Computed values

- Ga1 Pd1 Ru2 Sc4 (space group #166): DFT (r2SCAN) interband part of Im ε(ω) at a photon energy of 0.5 eV 127, interband part of Im ε(ω) at a photon energy of 0.75 eV 69, interband part of Im ε(ω) at a photon energy of 1 eV 39, interband part of Im ε(ω) at a photon energy of 1.25 eV 20, interband part of Im ε(ω) at a photon energy of 1.5 eV 14, interband part of Im ε(ω) at a photon energy of 2 eV 11
- Au11 Ca1 Ge1 (space group #12): DFT (r2SCAN) interband part of Im ε(ω) at a photon energy of 0.5 eV 107, interband part of Im ε(ω) at a photon energy of 0.75 eV 63, interband part of Im ε(ω) at a photon energy of 1 eV 41, interband part of Im ε(ω) at a photon energy of 1.25 eV 32, interband part of Im ε(ω) at a photon energy of 1.5 eV 20, interband part of Im ε(ω) at a photon energy of 2 eV 13
- Fe3 Ge1 (space group #139): DFT (r2SCAN) interband part of Im ε(ω) at a photon energy of 0.5 eV 38, interband part of Im ε(ω) at a photon energy of 0.75 eV 25, interband part of Im ε(ω) at a photon energy of 1 eV 18, interband part of Im ε(ω) at a photon energy of 1.25 eV 18, interband part of Im ε(ω) at a photon energy of 1.5 eV 22, interband part of Im ε(ω) at a photon energy of 2 eV 15
- B4 Ir5 Rh1 (space group #12): DFT (r2SCAN) interband part of Im ε(ω) at a photon energy of 0.5 eV 73, interband part of Im ε(ω) at a photon energy of 0.75 eV 43, interband part of Im ε(ω) at a photon energy of 1 eV 31, interband part of Im ε(ω) at a photon energy of 1.25 eV 21, interband part of Im ε(ω) at a photon energy of 1.5 eV 16, interband part of Im ε(ω) at a photon energy of 2 eV 14
- Y5Ga2B8 (space group P4/mbm): DFT (r2SCAN) interband part of Im ε(ω) at a photon energy of 3 eV 8.9, interband part of Im ε(ω) at a photon energy of 5 eV 8.1
- Y5Rh4Pt (space group P4/mmm): DFT (r2SCAN) interband part of Im ε(ω) at a photon energy of 3 eV 8.3, interband part of Im ε(ω) at a photon energy of 5 eV 8.8
- C1 In1 Mn3 (space group #221): DFT (r2SCAN) interband part of Im ε(ω) at a photon energy of 0.5 eV 29, interband part of Im ε(ω) at a photon energy of 0.75 eV 23, interband part of Im ε(ω) at a photon energy of 1 eV 24, interband part of Im ε(ω) at a photon energy of 1.25 eV 22, interband part of Im ε(ω) at a photon energy of 1.5 eV 22, interband part of Im ε(ω) at a photon energy of 2 eV 18
- Ba2SrLaSe4 (space group P2/m): r2SCAN+rVV10 interband part of Im ε(ω) at a photon energy of 0.5 eV 0.12, interband part of Im ε(ω) at a photon energy of 0.75 eV 1.5, interband part of Im ε(ω) at a photon energy of 1 eV 0.60, interband part of Im ε(ω) at a photon energy of 1.25 eV 0.62, interband part of Im ε(ω) at a photon energy of 1.5 eV 1.1, interband part of Im ε(ω) at a photon energy of 2 eV 0.35